Hg₃Bi₄Sb₂ (100) surface (P-1, triclinic)
functional: r2SCAN+rVV10
E_surf: 0.50 J/m²